Fm-3m PbS(100) on P4/nmm CaHCl(001)
functional: r²SCAN+rVV10 with HSE06 band edges
valence band lineup (film measured from the substrate): 2.75 eV
conduction band lineup (film measured from the substrate): -1.73 eV